Calculated properties

formula  space group  system  theory  calculated smallest direct gap [eV]
RbTlSe  R3m  cell parameters taken from RbTlS  HSE06  2.059